Computed values

1. Ag3VO4 (space group #15): DD-r2SCANH with spin-orbit coupling theoretical bandgap energy 2.43 eV
2. SrRu2Si (space group Pnma): DFT (r2SCAN) D_calc 7.16 g/cm3, energy above the convex hull of competing phases 450 meV/atom, crystal binding energy relative to isolated atoms 4.80 eV atom⁻¹, D(E_F) 0.55 per eV per atom
3. Mn2CrSbS6 (space group #8): r2SCAN+U+rVV10 enthalpy of formation -0.71 eV atom⁻¹
4. Cs3PrN2 (space group #63): DFT (r2SCAN) atomic volume 61.8 Å^3/atom
5. BaFe6As4O20 (space group #6): r2SCAN+U D_calc 3.89 g/cm3
6. NdYSc2O6 (space group #137): DFT (r2SCAN) atomic volume 12.7 Å^3/atom
7. SiO (space group #17): DFT (r2SCAN) D_calc 2.33 g/cm3, energy above the convex hull of competing phases 100 meV/atom, crystal binding energy relative to isolated atoms 5.92 eV atom⁻¹; vs observed: SiO (phase not stated): density 2.13 g/cm³
8. Ti3OsReO10 (space group #113): r2SCAN+U D_calc 7.03 g/cm3, D(E_F) 0.06 per eV per atom
9. Ca3WInAs5 (space group #176): DFT (r2SCAN) D_calc 5.17 g/cm3, energy above the convex hull of competing phases 175 meV/atom, crystal binding energy relative to isolated atoms 3.80 eV atom⁻¹, D(E_F) 0.12 per eV per atom
10. ZnP4 (space group P21/c): LAK net magnetic moment μ 0.00 μB/atom
11. K3Na2SiP3 (101) (space group #14): DFT (r2SCAN) ionization potential (IP) 2.36 eV
12. La2Co3CuGe4 (101) (space group #115): DFT (r2SCAN) specific surface energy 1.45 J m-2
13. Ca3O2 (space group #129): DFT (r2SCAN) largest atom-resolved magnetic moment 0.07 Bohr magnetons, μ_0M_s 0.00 T, abs(P(E_F)) 0.00 %
14. Mo2SiO7 (space group #3): r2SCAN+rVV10 (remark: the magnetic order is undecided) largest atom-resolved magnetic moment 0.47 Bohr magnetons, μ_0M_s 0.03 T, abs(P(E_F)) 41 %, magnetic energy difference ΔE = E_other − E_FM (lowest-energy other order) 2 meV per magnetic atom
15. AgSiTe2 (space group #14): r2SCAN+rVV10 theoretical smallest direct gap 0.95 eV
16. ZnSO3·5H2O (space group #1): r2SCAN+rVV10 bulk modulus B 38 GPa
17. (SCl3)(ICl4) (space group #14): HSE06+D3 enthalpy of formation -0.29 eV atom⁻¹
18. AgTaSb2Te6 (space group #2): r2SCAN+rVV10 D_calc 7.18 g/cm3, energy above the convex hull of competing phases 48 meV/atom, crystal binding energy relative to isolated atoms 3.37 eV atom⁻¹, D(E_F) 0.17 per eV per atom
19. CoMnF6 (space group #13): a test of r2SCAN+U's magnetic order (no splitting calculated) HSE06 mean altermagnetic band splitting 0.000 eV
20. NiZnP2 (space group #63): hybrid DFT (HSE06) theoretical bandgap energy 0.00 eV
21. ScPd2Pb (space group Fm-3m), (211) surface: DFT (r2SCAN) electron work function 3.92 eV
22. alpha-AgSbS2 (space group #15): DFT (r2SCAN) enthalpy of formation -0.26 eV atom⁻¹; vs observed: AgSbS2 (phase not stated): formation enthalpy -103 kJ/mol (298 K, EMF)
23. FeRuP3 (space group #12): r2SCAN+rVV10 largest atom-resolved magnetic moment 1.10 Bohr magnetons, μ_0M_s 0.00 T, abs(P(E_F)) 0.00 %, magnetic energy difference ΔE = E_other − E_FM (lowest-energy other order) -26 meV per magnetic atom
24. MoCu6 (space group #2): DFT (r2SCAN) D_calc 9.33 g/cm3, energy above the convex hull of competing phases 32 meV/atom, crystal binding energy relative to isolated atoms 4.11 eV atom⁻¹, D(E_F) 0.33 per eV per atom
25. KGaO2 (space group I-42d), (100) surface: DFT (r2SCAN) specific surface energy 1.08 J m-2
26. CoIBr (space group I212121): r2SCAN+U D_calc 4.18 g/cm3, energy above the convex hull of competing phases 1 meV/atom
27. In2SnO2 (space group #139): r2SCAN+rVV10 atomic volume 20.4 Å^3/atom
28. Cs2AgAu (110) (space group #225): DFT (r2SCAN) ionization potential (IP) 3.02 eV
29. Cu3Zn2O5 (space group #10): DFT (r2SCAN) theoretical bandgap energy 0.07 eV
30. pyrochlore Cd2Ru2O7: hybrid DFT (HSE06) theoretical bandgap energy 1.53 eV
31. MgTi2 (space group #139), spin-unpolarized: DFT (r2SCAN) D_calc 3.53 g/cm3, crystal binding energy relative to isolated atoms 3.66 eV atom⁻¹, D(E_F) 0.48 per eV per atom
32. CuScCr4S8 (210) (space group #216): DFT (r2SCAN) (remark: may be polar) specific surface energy 0.81 J m-2